DFT results

Formula, System, Theory, Remark, Ionization rate constant Kiz for Maxwellian electrons at Te = 2 eV [m³/s], Ionization rate constant Kiz for Maxwellian electrons at Te = 3 eV [m³/s], Ionization rate constant Kiz for Maxwellian electrons at Te = 5 eV [m³/s], Ionization rate constant Kiz for Maxwellian electrons at Te = 10 eV [m³/s]
gaseous Cu(OtBu), name: (tert-butoxo)copper, binary-encounter-Bethe (BEB) theory on Hartree-Fock orbitals with an ωB97M-V threshold, not checked against measurements; Hartree-Fock's electronic state may differ from DFT's, 5.2e-16, 3.4e-15, 1.9e-14, 9.8e-14
gaseous PbH4, name: lead tetrahydride, binary-encounter-Bethe (BEB) theory on Hartree-Fock orbitals with an ωB97M-V threshold, "not checked against measurements; too low, as an outer core shell is left out", 2.6e-16, 2.1e-15, 1.3e-14, 5.8e-14
gaseous SbHF2, name: difluorohydridoantimony, binary-encounter-Bethe (BEB) theory on Hartree-Fock orbitals with an ωB97M-V threshold, not checked against measurements, 8.5e-17, 7.7e-16, 5.6e-15, 3.3e-14
gaseous YCl3(AsH3), name: (arsine)trichloroyttrium, binary-encounter-Bethe (BEB) theory on Hartree-Fock orbitals with an ωB97M-V threshold, not checked against measurements; its ionization threshold is unsure; Hartree-Fock's electronic state may differ from DFT's, 3.5e-16, 3.5e-15, 2.5e-14, 1.3e-13
gaseous MoO2(NMe2), name: (dimethylamido)dioxomolybdenum, binary-encounter-Bethe (BEB) theory on Hartree-Fock orbitals with an ωB97M-V threshold, not checked against measurements; Hartree-Fock's electronic state may differ from DFT's, 2.6e-16, 2e-15, 1.4e-14, 8e-14
gaseous Mg(thd)2, "name: bis(2,2,6,6-tetramethyl-3,5-heptanedionato)magnesium", binary-encounter-Bethe (BEB) theory on Hartree-Fock orbitals with an ωB97M-V threshold, not checked against measurements, 1.2e-15, 9.3e-15, 6.4e-14, 3.7e-13
gaseous ZrClBr, name: bromochlorozirconium, binary-encounter-Bethe (BEB) theory on Hartree-Fock orbitals with an ωB97M-V threshold, not checked against measurements; its ionization threshold is unsure; Hartree-Fock's electronic state may differ from DFT's, 7e-16, 4.4e-15, 2.3e-14, 1e-13
gaseous HfCl4(SMe2), name: tetrachloro(dimethyl sulfide)hafnium, binary-encounter-Bethe (BEB) theory on Hartree-Fock orbitals with an ωB97M-V threshold, not checked against measurements; Hartree-Fock's electronic state may differ from DFT's, 3.7e-16, 3.8e-15, 2.9e-14, 1.6e-13
gaseous FeCpH(CO), name: carbonyl(cyclopentadienyl)hydridoiron, binary-encounter-Bethe (BEB) theory on Hartree-Fock orbitals with an ωB97M-V threshold, not checked against measurements; Hartree-Fock's electronic state may differ from DFT's, 5.9e-16, 3.8e-15, 2.2e-14, 1.1e-13
gaseous InMe2(SiH3), name: dimethyl(silyl)indium, binary-encounter-Bethe (BEB) theory on Hartree-Fock orbitals with an ωB97M-V threshold, not checked against measurements, 5.2e-16, 3.8e-15, 2.3e-14, 1.1e-13
gaseous InMe2(NMe3), name: dimethyl(trimethylamine)indium, binary-encounter-Bethe (BEB) theory on Hartree-Fock orbitals with an ωB97M-V threshold, not checked against measurements, 1.7e-15, 7.8e-15, 3.5e-14, 1.5e-13
gaseous CoCp(NH3), name: ammine(cyclopentadienyl)cobalt, binary-encounter-Bethe (BEB) theory on Hartree-Fock orbitals with an ωB97M-V threshold, not checked against measurements; Hartree-Fock's electronic state may differ from DFT's, 2e-15, 8.5e-15, 3.4e-14, 1.3e-13
gaseous HfF4(CO), name: carbonyltetrafluorohafnium, binary-encounter-Bethe (BEB) theory on Hartree-Fock orbitals with an ωB97M-V threshold, not checked against measurements; its ionization threshold is unsure; Hartree-Fock's electronic state may differ from DFT's, 1.2e-17, 2.6e-16, 3.6e-15, 3.3e-14
gaseous BHMeCl, name: chloro(methyl)borane, binary-encounter-Bethe (BEB) theory on Hartree-Fock orbitals with an ωB97M-V threshold, not checked against measurements, 1.1e-16, 1.2e-15, 9.1e-15, 5.3e-14
gaseous VOF3, name: trifluorooxovanadium, binary-encounter-Bethe (BEB) theory on Hartree-Fock orbitals with an ωB97M-V threshold, not checked against measurements; Hartree-Fock's electronic state may differ from DFT's, 1.4e-17, 2.4e-16, 2.9e-15, 2.5e-14
gaseous Si(NEtMe)(OMe)3, name: (ethylmethylamino)trimethoxysilane, binary-encounter-Bethe (BEB) theory on Hartree-Fock orbitals with an ωB97M-V threshold, not checked against measurements, 4.5e-16, 3.6e-15, 2.5e-14, 1.5e-13
gaseous TiF2Cl2, name: dichlorodifluorotitanium, binary-encounter-Bethe (BEB) theory on Hartree-Fock orbitals with an ωB97M-V threshold, not checked against measurements; Hartree-Fock's electronic state may differ from DFT's, 7.3e-17, 9.3e-16, 8.4e-15, 5.5e-14
gaseous GeCl2(py), name: dichloro(pyridine)germanium, binary-encounter-Bethe (BEB) theory on Hartree-Fock orbitals with an ωB97M-V threshold, not checked against measurements, 6.8e-16, 5.1e-15, 3.1e-14, 1.5e-13
gaseous TiCl(OH), name: chloro(hydroxo)titanium, binary-encounter-Bethe (BEB) theory on Hartree-Fock orbitals with an ωB97M-V threshold, not checked against measurements; Hartree-Fock's electronic state may differ from DFT's, 3.1e-16, 2.1e-15, 1.3e-14, 6.3e-14
gaseous 2-C5F8, name: octafluoro-2-pentyne, binary-encounter-Bethe (BEB) theory on Hartree-Fock orbitals with an ωB97M-V threshold, not checked against measurements, 5.3e-17, 6.4e-16, 6.4e-15, 5.1e-14
gaseous ZrCl(OH), name: chloro(hydroxo)zirconium, binary-encounter-Bethe (BEB) theory on Hartree-Fock orbitals with an ωB97M-V threshold, not checked against measurements; its ionization threshold is unsure; Hartree-Fock's electronic state may differ from DFT's; a ground state's spin is unsure, 9.2e-16, 4.6e-15, 2.1e-14, 8.5e-14
gaseous Pd(PF3)2, name: bis(trifluorophosphine)palladium, binary-encounter-Bethe (BEB) theory on Hartree-Fock orbitals with an ωB97M-V threshold, not checked against measurements; Hartree-Fock's electronic state may differ from DFT's, 2.5e-16, 2e-15, 1.3e-14, 7.7e-14
gaseous SiH2F2, name: difluorosilane, binary-encounter-Bethe (BEB) theory on Hartree-Fock orbitals with an ωB97M-V threshold, not checked against measurements, 2.5e-17, 3.2e-16, 3.2e-15, 2.3e-14
gaseous MoCl2(OH), name: dichloro(hydroxo)molybdenum, binary-encounter-Bethe (BEB) theory on Hartree-Fock orbitals with an ωB97M-V threshold, not checked against measurements; Hartree-Fock's electronic state may differ from DFT's, 2.2e-16, 2e-15, 1.4e-14, 8e-14